First-principles data

According to rev-vdW-DF2//r²SCAN+rVV10, InCl3 on α-quartz SiO2(0001) with 9.7 geminal silanols per nm² (molecular adsorption, coverage 0.70 nm⁻²) (remark: the same calculation in r2SCAN+rVV10 missed its lab check; counts from the monomer, though the vapour can be largely dimers) has an adsorption energy (negative if bound) of -1.04 eV.